With transition-state theory on ωB97M-V//r2SCAN+rVV10, we obtain for the reaction C5H7O2* + H2 → Hacac + H* at a full inhibitor layer of acetylacetone (enol) (bound by Hacac + NH2* → C5H7O2* + NH3; 3.4 per nm²) on amorphous Si3N4 with 4.3 NH2 and 4.3 NH per nm² (1.16 nm² cell, gas at 10 Pa) (remark: r2SCAN+rVV10 missed its lab check on layers' densities and losses; a higher saddle may lie on the way; its edge-sharing tetrahedra may be unusually reactive; one patch of a glass that a learned potential made; the loss may only thin the layer; the slab has a lower form) a log10 of the net rate per site in s⁻¹, ignoring competing reactions (150 °C) of -24.3, a log10 of the net rate per site in s⁻¹, ignoring competing reactions (250 °C) of -19.2, a log10 of the net rate per site in s⁻¹, ignoring competing reactions (350 °C) of -15.7 and a log10 of the net rate per site in s⁻¹, ignoring competing reactions (450 °C) of -13.1.
Calculations on the reaction O-H* + MoCp2H2 → O-MoH2(C5H5)* + CpH (MoCp2H2 = bis(cyclopentadienyl)dihydridomolybdenum) at a full inhibitor layer of (dimethylamino)trimethylsilane (bound by SiMe3(NMe2) + H* → SiC3H9* + C2H7N; 2.7 per nm²) on a-Al2O3 with an OH site density of 7.2 sites/nm² (1.11 nm² cell, gas at 10 Pa) with transition-state theory on optB88-vdW//r2SCAN+rVV10 (remark: not checked against measurements; from a constrained structure, not a true saddle; one patch of a glass that a learned potential made; the final products' energy is unknown; the slab has a lower form; with estimated vibrations) yield a log10 of the net rate per site in s⁻¹, ignoring competing reactions (150 °C) of -41.9, a log10 of the net rate per site in s⁻¹, ignoring competing reactions (250 °C) of -34.1 and a log10 of the net rate per site in s⁻¹, ignoring competing reactions (350 °C) of -28.7.
Calculations on the reaction PhCOOH → C7H5O2* + H* (by O-H scission, opening one of the surface's Si-O bonds; PhCOOH = benzoic acid) on amorphous SiO2 with 4.1 OH per nm² (1.45 nm² cell, gas at 10 Pa) with transition-state theory on rev-vdW-DF2//r2SCAN+rVV10 (remark: this method missed its lab check on sticking probabilities; one patch of a glass that a learned potential made; the product can fall back, so it assumes a further step that takes 1 s; the slab has a lower form; with estimated vibrations) yield a log10 of the net rate per site in s⁻¹, ignoring competing reactions (150 °C) of -9.2, a log10 of the net rate per site in s⁻¹, ignoring competing reactions (250 °C) of -9.8, a log10 of the net rate per site in s⁻¹, ignoring competing reactions (350 °C) of -10.4 and a log10 of the net rate per site in s⁻¹, ignoring competing reactions (450 °C) of -10.8.
Calculations on the reaction [C4H9S]* + RuCp2 → C5H5* + [C4H9S]Ru(C5H5) (RuCp2 = bis(cyclopentadienyl)ruthenium) at a full inhibitor layer of butanethiol (bound by BuSH → C4H9S* + ½ H2; 5.7 per nm²) on clean Ru(0001) (1.57 nm² cell, gas at 10 Pa) with transition-state theory on optB88-vdW//r2SCAN+rVV10 (remark: not checked against measurements; a higher saddle may lie on the way; an inhibitor lifts off the surface, over an unknown barrier; from a constrained structure, not a true saddle; includes a rearrangement of the surface; the top may be a constrained point on the way into the layer; with estimated vibrations) yield a log10 of the net rate per site in s⁻¹, ignoring competing reactions (150 °C) of -43.1, a log10 of the net rate per site in s⁻¹, ignoring competing reactions (250 °C) of -35.0 and a log10 of the net rate per site in s⁻¹, ignoring competing reactions (350 °C) of -29.4.
With transition-state theory on optB88-vdW//r2SCAN+rVV10, we obtain for the reaction Mo(NtBu)2(NMe2)2 → Mo(NtBu)(NMe2)2* + NtBu* (Mo(NtBu)2(NMe2)2 = bis(tert-butylimido)bis(dimethylamido)molybdenum) at a full inhibitor layer of acetylacetone (enol) (bound by Hacac → C5H7O2* + ½ H2; 2.7 per nm²), less one molecule per cell, on bare W(110) (1.48 nm² cell, gas at 10 Pa) (remark: not checked against measurements; the inhibitors move aside, over an unknown barrier; the product can fall back, so it assumes a further step that takes 1 s; with estimated vibrations) a log10 of the net rate per site in s⁻¹, ignoring competing reactions (150 °C) of -22.8, a log10 of the net rate per site in s⁻¹, ignoring competing reactions (250 °C) of -22.2 and a log10 of the net rate per site in s⁻¹, ignoring competing reactions (350 °C) of -21.8.